Simulation summary

## copper (Cu) (No. 225), O atoms dispersed at random in the lattice interstices, 2.9 per 100 lattice sites, atoms at rest, averaged over directions
r2SCAN + Kubo-Greenwood on PBEsol geometries results
remark: not checked against measurements
residual (zero-temperature) resistivity: 18.7 μΩ cm
residual resistivity per unit defect concentration: 6.5 μΩ cm per % of sites

## Al(C2H5)(acac) adsorbed on Al/Co-terminated CoAl(110), acac: acetylacetonate
RPBE//rev-vdW-DF2 results
remark: the same calculation in rev-vdW-DF2 missed its lab check; the program warned about an electronic state
E$_{f}$ (vs. Al(s), CH$_{4}$(g), H$_{2}$O(g), H$_{2}$(g)): 6.00 eV

## single gas-phase pair of neutral In and Re atoms, lowest electronic state found, spin-unrestricted
scalar-relativistic r2SCAN results
remark: spin-contaminated, so the true ground state's may differ
N↑ − N↓ at 0.5 Å separation: 0.00
N↑ − N↓ at 0.6 Å separation: 0.00
N↑ − N↓ at 1.6 Å separation: 2
N↑ − N↓ at 2.2 Å separation: 4

## methylated a-SiO$_{2}$ (SiOCH model) with 2.8 Si-CH$_{3}$ and 1.4 OH per nm², RuO4 adsorbed on a full inhibitor layer of butylphosphonic acid (bound by BuPO3H2 + OH* → PC4H10O3* + H2O; 0.7 per nm²), 1.45 nm² cell
transition-state theory on optB88-vdW//r2SCAN+rVV10 results
remark: not checked against measurements; one patch of a glass that a learned potential made; the slab may have a lower form; with estimated vibrations
E$_{a}$(molecular desorption, 250 °C) in the Arrhenius rate law: 0.37 eV
log10 of the rate constant for non-dissociative desorption in s⁻¹ at 150 °C: 11.0
log10 of the rate constant for non-dissociative desorption in s⁻¹ at 250 °C: 11.8
log10 of the rate constant for non-dissociative desorption in s⁻¹ at 350 °C: 12.4

## intermediate in the aqueous cleavage of the Si-N bond of Si(NHSiH3)3-NH2 (a cluster model of silicon nitride) by H2O2 (keeping its O-O bond), 3 further explicit waters, etchant at 1 mol/L, associative path; at this point: adduct
B3LYP-D4/C-PCM results
Si–N distance to the leaving group: 2.000 Å
new Si–O bond length: 1.816 Å
∠(new bond, bond to LG): 175 degrees

## B2 LuHg, r2SCAN structure
r2SCAN + spin-orbit coupling + Boltzmann transport with a constant relaxation time results
remark: the same calculation in r2SCAN missed its lab check on Hall coefficients for a constant mean free path
ordinary low-field Hall coefficient R$_{H}$ at 295 K (negative for electrons): -0.544 ×10⁻¹⁰ m³/C

## ZrO$_{2}$:Dy (Pca2₁, 6.25% cation-site substitution, 1.56% of O sites vacant for charge balance), stress-free, one quasi-random Zr30Dy2O63 cell, uniform polarization reversal with the polar and spacer layers swapping roles
DFT-r2SCAN results
remark: the same calculation in r2SCAN+rVV10 missed its lab check; real films switch at far lower fields
intrinsic coercive field from the maximum slope of the switching path, forward: 7.1 MV/cm
theoretical intrinsic coercivity from the steepest slope of the polarization-reversal path, backward: 5.5 MV/cm

## BH$_{3}$ on θ = 0.25 ML O (hcp hollows, 2×2) on Ru(0001), coverage 0.99 per nm², intact
r2SCAN+rVV10 results
remark: at best metastable, as a reacted form is lower in r2SCAN+rVV10
E$_{def}$(surface): 0.29 eV
E(adsorbate in adsorbed geometry) − E(relaxed free adsorbate): 1.98 eV
interaction term of the adsorption energy, with adsorbate and surface in their deformed geometries: -4.67 eV
E$_{ads}$,nl (nonlocal dispersion part of the adsorption energy): -0.24 eV
zero-point energy change upon adsorption (ΔZPE): 0.06 eV
ω$_{max}$ of the adsorbate (harmonic): 2553 cm^-1

## gas-phase dissociative ionization e⁻ + Mo(NtBu)Me → Mo(NtBu) + CH3⁺ + 2 e⁻
PBE0-D3(BJ)//ωB97X-D3(BJ) results
remark: not checked against measurements; a ground state's spin is unsure
thermodynamic threshold (T = 0 K): 13.08 eV

## W single atom on free-standing 1L h-BN with a four-atom vacancy cluster (one N plus three neighbours) terminated by 6 H, one per rim atom, where it lands, in a periodic sheet of 74 atoms
r2SCAN+rVV10 results
HOMO energy referenced to vacuum at the atom-bearing face: -4.42 eV
lowest unoccupied molecular orbital (LUMO) energy with respect to the vacuum on the atom's side of the sheet: -2.32 eV

## HfO$_{2}$:Sr (Pca2₁, 3.12% cation-site substitution, 1.56% of O sites vacant for charge balance), (001) film at -1% biaxial strain, one quasi-random Hf31SrO63 cell, uniform polarization reversal with the polar and spacer layers swapping roles
DFT (LDA) results
remark: not checked against measurements
switching barrier E$_{b}$: 77.3 meV per formula unit
end-point energy difference of the switching path (final minus initial) at fixed dopant arrangement: 26.3 meV per formula unit
c-axis spontaneous polarization, half the polarization change on switching: 54.9 μC/cm2

## fluorinated ($\bar{1}$11) face of monoclinic-phase HfO$_{2}$ carrying 18.3 fluorine atoms per square nanometer, surface Hf atom (bonded to 4 F and O, and to 2 N of the adsorbate; 0.1 Å below the adsorbate-free surface's top heavy atom) beside intact adsorbed SiMe2(NMe2)2, coverage 0.76 per nm²
r2SCAN on r2SCAN+rVV10 geometries results
remark: the surface is metastable, as it has a lower form; a bond of the surface opens
ground-state Bader charge of Hf: 2.71 e
Q$_{Bader}$ of Hf (final state, incl. core-hole charge): 2.84 e

## gas-phase reaction BEt3 + HF → BEt2F + C2H6
ωB97M(2)//PBE0-D3(BJ) results
remark: not checked against measurements; the barrier from the reactants' complex may be much higher
one-step enthalpic barrier at 298 K, measured from the isolated reactants: 77.2 kJ mol⁻¹

## InGaZnO$_{4}$ (amorphous, low density, 5.53 g/cm³), O atom (bonded to 3 In and 1 Ga; 2.43 Å from the defect) at an O vacancy (charge 0; the missing O was bonded to 3 In and 1 Ga; nearest metals In at 1.5 Å, Ga at 1.8 Å, In at 2.6 Å, In at 2.7 Å and Ga at 3.2 Å)
DFT-r2SCAN results
remark: not checked against measurements; a learned potential made the glass; includes a lasting rearrangement of the glass; with the core hole its sign may differ
initial-state ΔBE(O 1s) vs. the O mean in the defect-free film: 0.44 eV
initial-state contribution to the O 1s binding energy shift, referenced to the same atom with no defect present: 0.23 eV

## crystalline germanium (Fd-3m) with 3.4×10²⁰ cm⁻³ of indium impurities occupying 0.781% of the lattice sites, periodic array of neutral dopants, at the undoped r2SCAN lattice, no spin-orbit coupling, conduction band edge taken at L
TASK on r2SCAN geometries results
remark: not checked against measurements; the band edge that is followed isn't the host's outermost in this method
calculated host bandgap before doping: 0.785 eV

## bare Cu(111) versus amorphous SiO2 with 4.1 OH per nm², initial uptake of dichlorobis(cyclopentadienyl)hafnium after the inhibitor bis(dimethylamino)dimethylsilane (100 Pa; a layer with a one-molecule gap in each cell wherever it stays), precursor at 10 Pa
transition-state theory on rev-vdW-DF2//r2SCAN+rVV10 (no better than guessing on published processes) results
remark: this method missed its lab check on sticking probabilities; first steps on ideal surfaces, not a film's selectivity; one patch of a glass that a learned potential made; the limits are for a further step that takes 1 s or no time; the reference surface relaxed to a lower form; the slab has a lower form; this approach missed its lab check on selectivity; uptake on Cu(111) may be too high; uptake on SiO2 may be too high
lower limit of log10 r$_{uptake}$(Cu(111)) − log10 r$_{uptake}$(SiO$_{2}$) at 150 °C: 1.9
lower limit of log10 r$_{uptake}$(Cu(111)) − log10 r$_{uptake}$(SiO$_{2}$) at 250 °C: 0.3
upper limit of log10 of the uptake rate on Cu(111) over that on SiO$_{2}$ at 150 °C: 8.9
upper limit of log10 of the uptake rate on Cu(111) over that on SiO$_{2}$ at 250 °C: 7.3